{"compound": "bare p(2×2) buckled-dimer (100) surface of silicon modified by adding 5.1 HCl per square nanometer", "system": "recoil ejection of SiHCl from the surface, single trajectory, recoil energy 6.046 eV, whole SiHCl group kicked along the outward surface normal, 2 Si–Si bonds to the surface, group's Si atom 1.93 Å below the topmost atom, 1.18 nm² cell, 0 K", "method": "r2SCAN molecular dynamics", "net rise of the SiHCl over the first 291.97 fs [Å]": 3.5}